Calculated properties

RuIn3(101) (P42/mnm) deposited on GaAs(110) (F-43m) by r²SCAN+rVV10 -> work of interfacial separation 1.39 J/m2, d_min (film–substrate) 2.52 Å, interface dipole barrier -0.50 eV
TiC(100) (Fm-3m) deposited on NbN(10-10) (P-6m2) by r²SCAN+rVV10 -> work of interfacial separation 1.25 J/m2, d_min (film–substrate) 1.42 Å, junction contact potential -0.98 eV
SrBi2O4(100) (C2/m) deposited on TiO2(110) (P42/mnm) by r²SCAN+rVV10 -> work of interfacial separation 0.64 J/m2, d_min (film–substrate) 1.75 Å, interface dipole barrier -2.16 eV
MoS2(0001) (P63/mmc) deposited on YScO3(110) (Pnma) by r²SCAN+rVV10 -> work of interfacial separation 0.40 J/m2, d_min (film–substrate) 3.01 Å, interface dipole barrier 0.37 eV
Fe(110)/tetragonal zirconia-structured HfO2(101) stack by r²SCAN+rVV10 (remark: this method failed a lab check: a work of adhesion's change between two substrates) -> work of separation (WoS) 1.66 J/m2, W_ad (capped at 2γ_metal) 1.66 J/m2, contact angle (CA) 115 °
HoHg(110) (Pm-3m) deposited on W(110) (Pm-3n) by r²SCAN+rVV10 -> work of interfacial separation 3.47 J/m2, d_min (film–substrate) 2.77 Å, junction contact potential -0.97 eV
Ni2B(101) (I4/mcm) deposited on HfSe2(0001) (P-3m1) by r²SCAN+rVV10 (remark: this method failed a lab check: work of separation) -> work of interfacial separation 1.15 J/m2
ZnS(110) (F-43m) deposited on K2PtS2(011) (Immm) by r²SCAN+rVV10 -> work of interfacial separation 0.36 J/m2, d_min (film–substrate) 2.42 Å, interface dipole barrier 1.77 eV
InGaN2(100) (Pmc21) [wurtzite (11-20)] deposited on NaN3(11-20) (R-3m) by r²SCAN+rVV10 -> work of interfacial separation 0.71 J/m2, d_min (film–substrate) 2.09 Å, interface dipole barrier 1.94 eV
TiN(100) (Fm-3m) deposited on Sr2TiO4(001) (I4/mmm) by r²SCAN+rVV10 (remark: this method failed a lab check: work of separation) -> work of interfacial separation 0.89 J/m2
NbRu(111) (P4/mmm) deposited on CaZn2As2(10-11) (P-3m1) by r²SCAN+rVV10 (remark: this method failed a lab check: work of separation) -> work of interfacial separation 2.59 J/m2
P63/m Si3N4(11-20) on P212121 BaGeO3(001) by r²SCAN+rVV10 -> work of interfacial separation 2.00 J/m2, d_min (film–substrate) 1.67 Å, interface dipole barrier 2.51 eV
Y2BiO2(103) (I4/mmm) deposited on HfSiO4(110) (I41/amd) by r²SCAN+rVV10 (remark: this method failed a lab check: work of separation) -> work of interfacial separation 1.11 J/m2
AgInSe2(103) (I-42d) deposited on SiSe2(110) (Ibam) by r²SCAN+rVV10 -> work of interfacial separation 0.23 J/m2, d_min (film–substrate) 2.72 Å, interface dipole barrier 0.61 eV
R-3m LaCuO2(01-12) on R-3m AgScO2(11-20) by r²SCAN+rVV10 -> work of interfacial separation 1.12 J/m2, d_min (film–substrate) 2.08 Å, interface dipole barrier -0.15 eV
ScTe(10-10) (P63/mmc) deposited on TaO2(110) (P42/mnm) by r²SCAN+rVV10 -> work of interfacial separation 1.05 J/m2, d_min (film–substrate) 1.97 Å, junction contact potential -0.61 eV
Ge2Sb2Te5(0001) (P-3m1) deposited on ZnS(110) (F-43m) by r²SCAN+rVV10 -> work of interfacial separation 0.28 J/m2, d_min (film–substrate) 3.13 Å, interface dipole barrier -0.41 eV
Na3P(0001) (P63/mmc) deposited on TlBiS2(0001) (R-3m) by r²SCAN+rVV10 -> work of interfacial separation 0.76 J/m2, d_min (film–substrate) 2.68 Å, interface dipole barrier -1.22 eV
RuAl(110) on HfN(110) (rock salt structure) by r²SCAN+rVV10 -> work of separation (WoS) 3.65 J/m2, W_ad (capped at 2γ_metal) 3.65 J/m2, contact angle (CA) 69 °, vertical distance across the interface 2.16 Å
CuBr(110) (F-43m) deposited on AlAs(110) (F-43m) by r²SCAN+rVV10 -> work of separation (WoS) 1.05 J/m2, closest approach of atoms across the junction 2.29 Å, interface dipole potential step -0.32 eV
Fm-3m Co2MnSi(111) on P-3m1 TiS2(0001) by r²SCAN+rVV10 (remark: this method failed a lab check: work of separation) -> work of interfacial separation 2.38 J/m2
P63/mmc Re(0001) on C2/c Cu6Sn5(100) by r²SCAN+rVV10 -> work of interfacial separation 2.95 J/m2, d_min (film–substrate) 2.54 Å, junction contact potential 0.56 eV
Pm-3m LaZn(110) on P-6m2 WN(0001) by r²SCAN+rVV10 -> work of interfacial separation 4.09 J/m2, d_min (film–substrate) 2.05 Å, junction contact potential -3.89 eV
TiSb2(101) (I4/mcm) deposited on AlGaAs2(112) (P-4m2) [zincblende (110)] by r²SCAN+rVV10 (remark: this method failed a lab check: work of separation) -> work of interfacial separation 1.00 J/m2